Computed values

intermetallic Pd5Au2Zn (I4/mmm) by r2SCAN meta-GGA -> formation energy -0.21 eV per atom
intermetallic HfMoSn4 (I4/mcm) by r2SCAN meta-GGA -> electrons per atom (filled shells, Sn 5p) 2.6, band centre from the Fermi level (filled shells, Sn 5p) -3.08 eV